| compound | space group | system | method | remark | result |
|---|---|---|---|---|---|
| Nb2V3Mo | R-3m | - | GGA-PBEsol | doubtful: the average over energy may be far from the value at the Fermi level itself, and can even change the other way | mean density of states in a window of roughly ±0.2 eV centred on E_F 0.832 states/eV per atom |
| lanthanum antimonide (LaSb) | P63/mmc | - | HSE | - | mean density of states in a window of roughly ±0.2 eV centred on E_F 0.105 states/eV per atom |
| MoSe2 | R-3m | - | DFT-LDA | - | mean density of states in a window of roughly ±0.2 eV centred on E_F 0.303 states/eV per atom |
| W2VSe4Te2 | P3m1 | (0001) biaxial strain, ε = -1% | r2SCAN+D3(BJ) | - | mean density of states in a window of roughly ±0.2 eV centred on E_F 0.093 states/eV per atom; highest spin magnetic moment among all atomic sites 1.130 Bohr magnetons |
| Na2Zn2GeSn | P-6m2 | using the Sr2Zn2GeSn cell parameters | r²SCAN | - | mean density of states in a window of roughly ±0.2 eV centred on E_F 0.531 states/eV per atom; arithmetic mean of the Voigt and Reuss shear moduli 6.13 GPa; VRH Young's modulus 15.90 GPa; single-crystal elastic constant C11 60.48 GPa; single-crystal elastic constant C12 25.89 GPa; single-crystal elastic constant C13 12.54 GPa |
| Co6PtPd | P4/mmm | [110] axis strained uniaxially by +1.2% | GGA-PBEsol | - | mean density of states in a window of roughly ±0.2 eV centred on E_F 1.165 states/eV per atom; spin polarization near the Fermi level -71.21 %; highest spin magnetic moment among all atomic sites 1.776 Bohr magnetons; uniaxial stress (tension positive) 3.460 GPa |
| HfTiNi2Si2 | Amm2 | (001) biaxial strain, ε = +1.5% | GGA-PBEsol | - | mean density of states in a window of roughly ±0.2 eV centred on E_F 0.660 states/eV per atom; strain energy 4.479 meV/atom; average in-plane stress (tensile positive) 3.319 GPa |
| RbKHgSb | P-3m1 | - | LAK | - | mean density of states in a window of roughly ±0.2 eV centred on E_F 0.577 states/eV per atom |
| BaCrF6 | Fm-3m | - | SCAN+rVV10 | - | mean density of states in a window of roughly ±0.2 eV centred on E_F 1.002 states/eV per atom; spin polarization near the Fermi level 100 %; highest spin magnetic moment among all atomic sites 1.980 Bohr magnetons |
| Pt2CuAl | P2/m | - | GGA-PBEsol | - | mean density of states in a window of roughly ±0.2 eV centred on E_F 0.508 states/eV per atom; average band velocity magnitude at E_F 4.942 10⁵ m/s |
| Ta3Cu | Cmmm | at 8 GPa | PBEsol+SOC | - | mean density of states in a window of roughly ±0.2 eV centred on E_F 0.803 states/eV per atom; average band velocity magnitude at E_F 4.236 10⁵ m/s |
| V5S4 | I4/m | -0.5% uniaxial strain along [001] | vdW-DF2 | - | mean density of states in a window of roughly ±0.2 eV centred on E_F 0.652 states/eV per atom |
| Al4BN4P | R3m | - | vdW-DF3-opt2 | - | mean density of states in a window of roughly ±0.2 eV centred on E_F 0.136 states/eV per atom |
| LaZn5 | F-43m | - | HSE | - | mean density of states in a window of roughly ±0.2 eV centred on E_F 0.290 states/eV per atom |
| Hf5C4N | Immm | - | r²SCAN | - | mean density of states in a window of roughly ±0.2 eV centred on E_F 0.133 states/eV per atom; arithmetic mean of the Voigt and Reuss shear moduli 206.1 GPa; VRH Young's modulus 486.3 GPa; Hill-averaged Poisson ratio 0.179; longitudinal sound velocity v_l (polycrystalline) 6.406 km/s; transverse elastic wave velocity in the polycrystal 4.004 km/s |
| Ru2NiGeSi2 | P4/mmm | - | r²SCAN | - | mean density of states in a window of roughly ±0.2 eV centred on E_F 0.316 states/eV per atom; arithmetic mean of the Voigt and Reuss shear moduli 83.23 GPa; VRH Young's modulus 223.6 GPa; single-crystal elastic constant C11 379.6 GPa; single-crystal elastic constant C12 153.6 GPa; single-crystal elastic constant C13 167.3 GPa |